Simulation summary

the reaction CH2CHCH2* → CH2CCH2* + H* on Ru(0001) by rev-vdW-DF2 (remark: not checked against measurements) -> energy of reaction with all species adsorbed separately -0.11 eV
Langmuir–Hinshelwood step cyclo[CH2CHCHCHCH2CHCHCH](a) + O(a) → cyclo[CCHCH2CHCHCHCH2CH](a) + OH(a) over Rh(111) by rev-vdW-DF2 (remark: not checked against measurements) -> energy of reaction with all species adsorbed separately 0.35 eV
surface reaction C2H4* → CH2CH* + H* on the Si-terminated IrSi(011) surface (axes b < a < c) by r²SCAN+rVV10//rev-vdW-DF2 (remark: not checked against measurements) -> energy of reaction with all species adsorbed separately -0.01 eV
reaction Ta(HN(CH3)2)(N(CH3)2)4N* → Ta(N(CH3)2)4N* + HN(CH3)2* on N-terminated ε-TaN(10-11) by r²SCAN+rVV10//rev-vdW-DF2 (remark: this method puts whole depositions too far uphill) -> energy of reaction with all species adsorbed separately -2.94 eV
methylated amorphous SiO2 (a model of SiOCH), with 2.8 Si-CH3 and 1.4 OH per nm², reaction Ru(tmm)(CO)3 → Ru(tmm)(CO)2* + CO (Ru(tmm)(CO)3 = tricarbonyl(trimethylenemethane)ruthenium) at a full inhibitor layer of butanoic acid (bound by nPrCOOH + OH* → C4H7O2* + H2O; 0.7 per nm²), 1.45 nm² cell by optB88-vdW//r²SCAN+rVV10 (remark: not checked against measurements; one patch of a glass that a learned potential made; the slab may have a lower form) -> ΔEr for forming the adsorbed products from the non-interacting reactants 0.60 eV, reaction energy from the separated reactants to the separated products 0.86 eV
CCHCH2CH(O)CHC(a) → CCHCH(O)CH2CC(a) + H(a) on the W(110) facet by optB88-vdW//rev-vdW-DF2 (remark: not checked against measurements) -> energy of reaction with all species adsorbed separately -0.87 eV
Mo–Cl bond cleavage in adsorbed MoCl on Mo(321), leaving Mo* and Cl* by RPBE//rev-vdW-DF2 (remark: this method puts whole depositions too far uphill) -> energy of reaction with all species adsorbed separately -0.13 eV
Ti(NH2)F3*-to-Ti(HF)(NH)F2* step over the N/Ti-terminated TiN(100) facet by RPBE//rev-vdW-DF2 (remark: this method puts whole depositions too far uphill) -> energy of reaction with all species adsorbed separately 2.39 eV